Sb4Se3Te3 [P2/m] was studied in PBEsol+D3(BJ), where its calculated band gap equals 0.00 eV. When Sb2Se1.5Te1.5 (alloy) is measured, the optical gap is 0.09 eV (optical properties).
BaMnO3 [P63mc] (no spin) was studied in r2SCAN (remark: doubtful: it includes the strain energy of another functional's geometry), where its energy relative to the ferromagnetic start equals 1565 meV per Mn atom.